Computed values

When a surface Co atom (bonded to 9 Co, and to Ta of the adsorbate; 0.1 Å below the adsorbate-free surface's top heavy atom) beside intact adsorbed TaCl5 on pristine Co(0001) (coverage 1.19 × 10¹⁴ cm⁻²) is calculated with r2SCAN ΔSCF on r2SCAN+rVV10 geometries (remark: its lab check passed, but had no case like this; about the mean of a spin-split line), the core-level Co 2p3/2 binding-energy shift (relative to the substrate's own line) is 0.07 eV, the initial-state part of the Co 2p3/2 shift (relative to the substrate's own line) is -0.06 eV and the final-state (screening) part of the Co 2p3/2 shift (relative to the substrate's own line) is 0.13 eV.